Computed values

| Compound | Symmetry | System | Theory | Remark | Result |
|---|---|---|---|---|---|
| cadmium diarsenide | I4$_1$22, tetragonal | -2.25% uniaxial strain along [110], other dimensions held | LDA | without LO-TO splitting | highest optical phonon frequency at Γ 261 cm-1 |
| BeCsAs | C2/m, monoclinic | - | r²SCAN | - | mean distance d$_{avg}$ of the 5 nearest atoms from the Be site 2.243 Å |